crystal & space group & system & method & remark & result \\
\hline
I-42m V3S(110) on Cmce Ga(001) & - & - & r2SCAN+rVV10 & - & work of separation 2.52 J/m²; shortest distance across 2.51 Å; contact potential -0.133 eV \\
VGeTe3 bilayer & - & - & r2SCAN+rVV10 & - & normal stiffness 46.7 GPa/nm; shear stiffness 15.5 GPa/nm; gap between the layers' outermost nuclei 3.39 Å \\
BaTiO3(100) (P4mm)/AgInTe2(001) (I-42d) & - & - & r2SCAN+rVV10 with HSE06 band edges & - & valence offset (film less substrate) -3.01 eV; conduction offset (film less substrate) -0.519 eV \\
Au(111) (Fm-3m) on top of ScAlN2(100) (Pmc2_1) [wurtzite (11-20)] & - & - & r2SCAN+rVV10 with HSE06 band edges & this method failed a lab check: a barrier's change between two metals on one substrate & electron barrier 2.90 eV; hole barrier 1.31 eV \\
film of K2O(110) (Fm-3m) on MgF2(110) (P4_2/mnm), lattice match 2 & - & - & r2SCAN+rVV10 & - & work of separation 1.20 J/m²; shortest distance across 1.99 Å; interface dipole -4.16 eV \\
film of C(0001) (P6_3/mmc) on BiCuS2(001) (Pnma) & - & - & r2SCAN+rVV10 & - & shortest distance across 3.26 Å; interface dipole -0.519 eV \\
Ge–Si0.96875Ge0.03125 heterointerface, coherently strained to (110)-oriented Si0.3125Ge0.6875 & - & - & HSE06 + spin-orbit coupling & - & electron barrier from the first layer into the second -0.405 eV; hole barrier from the first layer into the second 0.698 eV; calculated first layer's gap 0.624 eV; calculated second layer's gap 0.918 eV \\
Zr-Ga compound Zr2Ga3 & Fdd2, No. 43 & (110) facet & r2SCAN & - & surface energy 1.77 J/m² \\